* N/Ir(100) (single adatom): r2SCAN+rVV10 nearest Ir neighbor distance at the minimum-energy binding site 2.09 Å, adsorption height at the most stable site, measured from the clean surface's topmost atom 0.93 Å, Bader charge at the lowest-energy site -0.86 e, Hirshfeld spin moment (absolute value) of the adsorbed atom at its global-minimum adsorption site 0.00 μB